First-principles data

MgZnSe2 [P3m1] by SevenNet-l3i5 (machine-learned potential) => VRH shear modulus G 17.47 GPa, E_VRH 46.79 GPa, elastic constant C11 71.63 GPa, elastic constant C12 38.32 GPa, elastic constant C13 31.99 GPa, elastic constant C33 90.28 GPa
MgO [F-43m], on the lattice of ZnO by MACE-MPA-0 (machine-learned potential) => VRH shear modulus G 51.36 GPa, E_VRH 131.9 GPa, elastic constant C11 135.8 GPa, elastic constant C12 84.52 GPa, elastic constant C44 81.51 GPa, Poisson's ratio (Voigt–Reuss–Hill average) 0.284 [expt.: unstrained MgO (Fm-3m): Poisson's ratio = 0.18 (298 K); unstrained MgO (cubic, Fm-3m): shear modulus = 130.3 GPa, Young's modulus = 320 GPa]
CoPtNi6 [Fm-3m] by PET-OMat-S (machine-learned potential) => VRH shear modulus G 95.01 GPa, E_VRH 245.8 GPa, elastic constant C11 278.9 GPa, elastic constant C12 158.4 GPa, elastic constant C44 128.9 GPa, Poisson's ratio (Voigt–Reuss–Hill average) 0.294
MnFe2Co [P3m1] by MEAM (force field) => VRH shear modulus G 51.57 GPa, E_VRH 140.9 GPa, elastic constant C11 248.3 GPa, elastic constant C12 146.8 GPa, elastic constant C13 126.7 GPa, elastic constant C33 286.1 GPa
WNbIr2Co4 [Amm2] by PET-OMat-S (machine-learned potential) => VRH shear modulus G 139.2 GPa, E_VRH 355.0 GPa, Poisson's ratio (Voigt–Reuss–Hill average) 0.275, polycrystalline longitudinal sound velocity 5.598 km s⁻¹, polycrystalline transverse sound velocity 3.120 km s⁻¹, Debye characteristic temperature from elastic data 439.7 K
LiMgAlF6 [P312] by PBEsol => VRH shear modulus G 55.45 GPa, E_VRH 138.2 GPa, elastic constant C11 162.7 GPa, elastic constant C12 55.61 GPa, elastic constant C13 58.71 GPa
FeCo4Ni3 [P-4m2] by MEAM (force field) => VRH shear modulus G 86.24 GPa, E_VRH 225.9 GPa, elastic constant C11 282.9 GPa, elastic constant C12 155.9 GPa, elastic constant C13 154.4 GPa, elastic constant C33 283.2 GPa
Sn5Ge3 [P-43m] by PBE => VRH shear modulus G 25.71 GPa, E_VRH 64.28 GPa, elastic constant C11 67.47 GPa, elastic constant C12 30.55 GPa, elastic constant C44 32.11 GPa, Poisson's ratio (Voigt–Reuss–Hill average) 0.250
ScNbO4 [Cmmm] by SevenNet-0 (machine-learned potential) => VRH shear modulus G 75.75 GPa, E_VRH 198.9 GPa, Poisson's ratio (Voigt–Reuss–Hill average) 0.313, polycrystalline longitudinal sound velocity 7.845 km s⁻¹, polycrystalline transverse sound velocity 4.090 km s⁻¹, Debye characteristic temperature from elastic data 589.6 K
HfCo6Ge4Si2 [P-6m2] by MACE-MPA-0 (machine-learned potential) => VRH shear modulus G 93.14 GPa, E_VRH 238.9 GPa, elastic constant C11 294.8 GPa, elastic constant C12 110.9 GPa, elastic constant C13 104.1 GPa, elastic constant C33 442.3 GPa
Co3Pd4Sn4 [P3m1] by SevenNet-0 (machine-learned potential) => VRH shear modulus G 19.09 GPa, E_VRH 54.60 GPa, elastic constant C11 158.9 GPa, elastic constant C12 128.2 GPa, elastic constant C13 95.99 GPa, elastic constant C33 206.9 GPa
Hf2VNb3N6 [P3m1] by MACE-MPA-0 (machine-learned potential) => VRH shear modulus G 91.43 GPa, E_VRH 245.9 GPa, elastic constant C11 386.1 GPa, elastic constant C12 191.2 GPa, elastic constant C13 223.2 GPa, elastic constant C33 329.6 GPa
Ga2AsSb [P3m1] by PET-OMat-S+D3(BJ) (machine-learned potential) => VRH shear modulus G 30.20 GPa, E_VRH 76.98 GPa, elastic constant C11 101.0 GPa, elastic constant C12 41.86 GPa, elastic constant C13 25.40 GPa, elastic constant C33 125.2 GPa
MnFe2Pd3 [P4/mmm] by PET-OMat-S (machine-learned potential) => VRH shear modulus G 62.81 GPa, E_VRH 161.0 GPa, elastic constant C11 221.9 GPa, elastic constant C12 39.57 GPa, elastic constant C13 101.2 GPa, elastic constant C33 181.1 GPa
FePtPdNi [Pmmm] by PET-OMat-S (machine-learned potential) => VRH shear modulus G 84.17 GPa, E_VRH 210.7 GPa
La2Ag3Cu3Al4 [Amm2] by PET-OMAD-S (machine-learned potential) => VRH shear modulus G 40.70 GPa, E_VRH 106.2 GPa, Poisson's ratio (Voigt–Reuss–Hill average) 0.305, polycrystalline longitudinal sound velocity 4.582 km s⁻¹, polycrystalline transverse sound velocity 2.428 km s⁻¹, Debye characteristic temperature from elastic data 308.1 K
B2PAs [P-4m2] by GFN1-xTB (tight binding) => VRH shear modulus G 131.3 GPa, E_VRH 308.2 GPa, elastic constant C11 349.6 GPa, elastic constant C12 34.74 GPa, elastic constant C13 89.69 GPa
rocksalt InN [Fm-3m] by PBE => VRH shear modulus G 95.97 GPa, E_VRH 240.3 GPa, elastic constant C11 253.9 GPa, elastic constant C12 115.3 GPa, elastic constant C44 119.4 GPa, Poisson's ratio (Voigt–Reuss–Hill average) 0.252
PdNiSi2 [Pmn21] by MACE-MPA-0 (machine-learned potential) => VRH shear modulus G 66.62 GPa, E_VRH 175.4 GPa
InGaAl2Sb4 [P-4m2] by PBE => VRH shear modulus G 26.09 GPa, E_VRH 65.61 GPa, elastic constant C11 84.76 GPa, elastic constant C12 17.84 GPa, elastic constant C13 32.76 GPa
wurtzite MgSe [P63mc] by PET-OMAD-S (machine-learned potential) => VRH shear modulus G 11.25 GPa, E_VRH 31.34 GPa, elastic constant C11 66.30 GPa, elastic constant C12 47.56 GPa, elastic constant C13 35.40 GPa, elastic constant C33 70.15 GPa
Fe5Co3Ni2 [Cmmm] by EAM (force field) => VRH shear modulus G 44.26 GPa, E_VRH 120.2 GPa
zincblende SiGe [F-43m] by PET-OMat-S (machine-learned potential) => VRH shear modulus G 53.24 GPa, E_VRH 128.3 GPa, relative total energy (R3 phase taken as zero) -1.77 meV per atom
ScInN2 [P4/mmm] by SevenNet-l3i5 (machine-learned potential) => VRH shear modulus G 96.71 GPa, E_VRH 245.4 GPa, elastic constant C11 323.6 GPa, elastic constant C12 106.8 GPa, elastic constant C13 114.2 GPa, elastic constant C33 275.6 GPa